Simulation summary

Crystal & Case & Theory & Remark & Result \\
\hline
clean TiN(100) & reaction [I]* + Ru(EtCp)2 → EtCp* + [I]Ru(EtCp) (Ru(EtCp)2 = bis(ethylcyclopentadienyl)ruthenium) at a full inhibitor layer of iodoethane (bound by EtI → C2H5* + I*; 1.7 per nm²), 1.78 nm² supercell, gas pressure 10 Pa & transition-state theory on r²SCAN+rVV10 & not checked against measurements; no saddle was found; the products lie above the transition state; with estimated vibrations & log10 of the reaction probability per surface collision at 250 °C -20.3 \\
clean W(110) & reaction [C4H9S]* + Hf(MeCp)2Me2 → Me* + [C4H9S]Hf(MeCp)2Me (Hf(MeCp)2Me2 = dimethylbis(methylcyclopentadienyl)hafnium) at a full inhibitor layer of butanethiol (bound by BuSH → C4H9S* + ½ H2; 6.1 per nm²), simulation cell cross-section 1.48 nm² & r²SCAN+rVV10 & not checked against measurements; a structure isn't fully relaxed; an inhibitor lifts off the surface, over an unknown barrier; from a constrained structure, not a true saddle & transition-state level, with the zero of energy at the separated reactants 4.77 eV; Ea from the adsorbed state 5.29 eV \\
bare amorphous HfO2 & reaction [C6H6N]* + Ru(tmm)(CO)3 → [C6H6N]Ru(tmm)(CO)2* + CO (Ru(tmm)(CO)3 = tricarbonyl(trimethylenemethane)ruthenium) at a full inhibitor layer of aniline (bound by aniline → C6H6N* + H*; 1.7 per nm²), 1.19 nm² cell & ωB97M-V//r²SCAN+rVV10 & not checked against measurements; an unconfirmed saddle; one patch of a glass that a learned potential made & transition-state level, with the zero of energy at the separated reactants 1.26 eV; Ea from the adsorbed state 2.10 eV \\
amorphous SiO2 with 4.1 OH per nm² & reaction O-H* + Mo(MeCp)(CO)2(NO) → O-Mo(CO)2(NO)* + MeCpH (Mo(MeCp)(CO)2(NO) = dicarbonyl(methylcyclopentadienyl)(nitrosyl)molybdenum) at a full inhibitor layer of (dimethylamino)trimethylsilane (bound by SiMe3(NMe2) + H* → SiC3H9* + C2H7N; 2.8 per nm²), less one molecule per cell,, 1.45 nm² cell & HSE06-D3(BJ)//r²SCAN+rVV10 & not checked against measurements; includes a rearrangement of the surface; one patch of a glass that a learned potential made; the slab has a lower form & reaction energy to the adsorbed products, relative to the separated reactants 0.09 eV \\